Simulation summary

r2SCAN+rVV10 gives the (100) Sn₄In₇Cd₄CrAs₁₆ surface (space group I-4) a surface energy σ of 0.71 J m⁻².